First-principles data

Task: estimate the r²SCAN+D4 result for the CsLiCdO2(0 1 0) surface (space group No. 2) (16.9 Å slab).
Answer: ionization energy 3.80 eV

Q: What does PBEsol+DMFT give for a neutral vacant Y site (18-fold site) in YCo3Ga2 (space group No. 191) (36-atom supercell)?
A: The largest lasting moment of a d shell in the paramagnet is 0.511 μB and the largest instantaneous moment of a d shell is 1.497 μB.

Task: estimate the HSE06 hybrid DFT result for the (010) surface of Sc2VC2 (space group C2/c) (9.7 Å film).
Answer: work function 3.09 eV

Q: What does SCAN give for HgZn2Te3 (space group Imm2)?
A: The calculated smallest direct gap is 0.531 eV.

Q: What does HSE06 hybrid DFT give for Cd5ZnS2Te4 (space group No. 1)?
A: The calculated widest gap near the Fermi level is 1.350 eV and the calculated gap between filled and empty levels is 1.350 eV.

Q: What does r2SCAN meta-GGA give for Ni substituting for Ge in chalcopyrite ZnGeAs2 (1 out of 8) (remark: doubtful)?
A: The substitution energy is 1.22 eV.

Q: What does HSE06 hybrid DFT give for a neutral vacant Cl site in RbCaCl3 (space group No. 161) (30-atom supercell)?
A: The calculated widest gap near the Fermi level is 4.390 eV, the calculated gap between filled and empty levels is 0.952 eV, the net spin moment of the cell is 1 μB and the largest spin moment on one atom is 0.045 μB.

Task: estimate the SevenNet-0 (machine-learned potential) result for TaCrN (space group No. 157).
Answer: energy of formation -0.67 eV/atom

Task: estimate the LC-ωPBE+SOC result for Zn2Sn2AsSb3 (space group C2).
Answer: calculated widest gap near the Fermi level 4.749 eV and calculated gap between filled and empty levels 4.749 eV

Q: What does DFT (PBEsol) give for CaPtH4 (space group No. 71) (remark: without LO-TO splitting)?
A: The top optical phonon is 2107 cm-1.

Q: What does DFT (PBEsol) give for Ba2CaB2Se2S4 (space group No. 2)?
A: The mean electron mass is 0.87 m_e.

Task: estimate the r²SCAN+SOC result for the MgZrRh(0 0 1) surface (space group No. 62) (12.2 Å slab) (remark: doubtful: it includes the strain energy of another functional's geometry).
Answer: surface energy 1.93 J/m2